Simulation summary

* Si (110) deposited on BeTe (110): HSE06 valence band offset ΔE_v (positive if lower in BeTe) 0.18 eV
* Sb in place of Si at the interface of ZrSi2(010) on Si(001), 0.42×10¹⁴ per cm²: r2SCAN (remark: an idealized interface; this method failed its lab check) n-type SBH modulation by the interfacial dopant, relative to the undoped contact 0.00 eV
* MgO (100) deposited on 6H SiC (10-10): HSE06 (remark: this method missed its lab check) valence band offset ΔE_v (positive if lower in SiC) -1.18 eV, conduction band offset ΔE_c (positive if lower in SiC) 2.60 eV
* BiGaO3 (001) contacted by PdCu3 (100): r²SCAN+rVV10 with HSE06 band edges (remark: this method failed a lab check: a barrier's change between two metals on one substrate) Φ_Bn 0.42 eV, Φ_Bp 2.52 eV
* Rh (111)/Ti5Se4 (100) interface: r²SCAN+rVV10 ideal work of separation 2.36 J/m^2, shortest nearest-neighbour distance across the interface 2.25 Å, junction contact potential 1.78 eV
* LuRh2 (110)/GdAlO3 (100) interface: r²SCAN+rVV10 shortest nearest-neighbour distance across the interface 2.18 Å, interfacial dipole 0.71 eV
* Pm-3m KNiF3(100) on Amm2 BaTiO3(100): r²SCAN+rVV10 with HSE06 band edges valence band offset ΔE_v (positive if lower in BaTiO3) -1.91 eV, conduction band offset ΔE_c (positive if lower in BaTiO3) 0.82 eV
* AgI (110) deposited on CuInTe2 (110): r²SCAN+rVV10 (remark: not checked against measurements) valence band offset ΔE_v (positive if lower in CuInTe2) -0.81 eV, conduction band offset ΔE_c (positive if lower in CuInTe2) 0.46 eV
* Fm-3m VN(100) on F-43m AlP(100): r²SCAN+rVV10 shortest nearest-neighbour distance across the interface 1.87 Å, interfacial dipole -1.38 eV
* Mo2N on InAlAs2(001): r²SCAN with HSE06 band edges (remark: this method failed its lab check) Φ_Bn 0.25 eV, Φ_Bp 1.11 eV
* F-43m ZnSe(100) on P-4m2 Ga2AsP(001) [zincblende (100)], fit 4: r²SCAN+rVV10 with dielectric-dependent hybrid r²SCAN band edges (remark: not checked against measurements) valence band offset ΔE_v (positive if lower in Ga2AsP) -0.60 eV, conduction band offset ΔE_c (positive if lower in Ga2AsP) 0.31 eV
* c-BN (001)–Pd interface: r2SCAN interfacial energy per unit area (γ_int) 3.84 J/m^2